At the DFT-HSE06 level, oxygen-vacancy–nitrogen complex near the amorphous SiO2/amorphous InGaZnO4 interface (model no. 2) (1.7 Å from interface 1 on the amorphous SiO2 side) (remark: one site in one model; a nearby site is lower; a lower state of another sort isn't counted; includes a wider rearrangement of the stack; not checked against measurements) shows a binding energy (positive if bound) relative to a free N atom (charge +1 before and after) of 5.13 eV.
According to DFT-HSE06, O vacancy with added N near the amorphous Al2O3/amorphous InGaZnO4 interface (2.4 Å from interface 1 on the amorphous InGaZnO4 side) (remark: one site in one model; a nearby site is lower; a lower state of another sort isn't counted; a lower structure may be missing; not checked against measurements) has a binding energy (positive if bound) relative to a free N atom (Fermi level at the CBM of amorphous InGaZnO4) of 4.97 eV.
According to HISS, O vacancy with added N near the amorphous HfO2/amorphous In3GaZn2O8 interface (2.9 Å from interface 1 on the amorphous In3GaZn2O8 side) (remark: one site in one model; includes a wider rearrangement of the stack; a lower structure may be missing; its depth differs with its charge; not checked against measurements) has a binding energy (positive if bound) relative to a free N atom (Fermi level at the VBM of amorphous In3GaZn2O8) of 4.68 eV.
According to HISS, O vacancy with added N near the amorphous Al2O3/amorphous SiO2 interface (0.6 Å from interface 1 on the amorphous Al2O3 side) (remark: one site in one model; an unsure charge correction; not checked against measurements) has a binding energy (positive if bound) relative to a free N atom (charge +1 before and after) of 4.33 eV.
According to HISS, the N-decorated O vacancy close to the interface of HfO2 on Si(001) (0.3 Å into the amorphous HfO2 from interface 1, the upper (001) face of Si against HfO2) (remark: one site in one model; includes a wider rearrangement of the stack; not checked against measurements) has a binding energy (positive if bound) relative to a free N atom (charge +1 before and after) of 7.84 eV.
At the HISS level, a V_O–N complex near the a-Al2O3/bixbyite In2O3(001) interface (1.9 Å from interface 1 on the amorphous Al2O3 side) (remark: one site in one model; includes a wider rearrangement of the stack; a lower structure may be missing; not checked against measurements) shows a binding energy (positive if bound) relative to a free N atom (charge +2 before and after) of 0.73 eV, a binding energy (positive if bound) relative to a free N atom (Fermi level at the VBM of bixbyite In2O3) of 2.26 eV, a binding energy (positive if bound) relative to a free N atom (Fermi level at mid-gap of bixbyite In2O3) of 0.73 eV and a binding energy (positive if bound) relative to a free N atom (Fermi level at the CBM of bixbyite In2O3) of 2.79 eV.
According to HISS, O vacancy with added N near the amorphous Al2O3/amorphous InGa3Zn2O8 interface (1.1 Å from interface 1 on the amorphous InGa3Zn2O8 side) (remark: one site in one model; a lower structure may be missing; includes a wider rearrangement of the stack; an unsure charge correction; its depth differs with its charge; not checked against measurements) has a binding energy (positive if bound) relative to a free N atom (Fermi level at the VBM of amorphous InGa3Zn2O8) of 6.80 eV and a binding energy (positive if bound) relative to a free N atom (Fermi level at mid-gap of amorphous InGa3Zn2O8) of 2.98 eV.
At the DFT-r2SCAN level, O vacancy with added N near the amorphous Al2O3/amorphous InGaZn4O7 interface (0.2 Å from interface 1 on the amorphous Al2O3 side) (remark: one site in one model; a nearby site is lower; a lower state of another sort isn't counted; not checked against measurements) shows a binding energy (positive if bound) relative to a free N atom (charge +1 before and after) of 3.91 eV.
According to HISS, O vacancy with added N near the amorphous HfO2/amorphous In2O3 interface (1.0 Å from interface 1 on the amorphous HfO2 side) (remark: one site in one model; a lower structure may be missing; not checked against measurements) has a binding energy (positive if bound) relative to a free N atom (Fermi level at the CBM of amorphous In2O3) of 4.50 eV.
According to DFT-HSE06, an O vacancy with added N near the interface of amorphous HfO2 on amorphous InGa3Zn2O8 (2.0 Å into the amorphous HfO2 from interface 1) (remark: one site in one model; not checked against measurements) has a binding energy (positive if bound) relative to a free N atom (charge 0 before and after) of 5.17 eV.
At the DFT-HSE06 level, O vacancy with added N near the amorphous Al2O3/amorphous In3GaZn2O8 interface (0.6 Å from interface 2 on the amorphous In3GaZn2O8 side) (remark: one site in one model; a lower structure may be missing; includes a wider rearrangement of the stack; not checked against measurements) shows a binding energy (positive if bound) relative to a free N atom (charge +2 before and after) of 2.84 eV, a binding energy (positive if bound) relative to a free N atom (Fermi level at the VBM of amorphous In3GaZn2O8) of 4.38 eV and a binding energy (positive if bound) relative to a free N atom (Fermi level at mid-gap of amorphous In3GaZn2O8) of 3.25 eV.
At the HISS level, O vacancy with added N near the amorphous HfO2/amorphous InGaZn4O7 interface (1.0 Å from interface 1 on the amorphous HfO2 side) (remark: one site in one model; not checked against measurements) shows a binding energy (positive if bound) relative to a free N atom (charge 0 before and after) of 5.29 eV.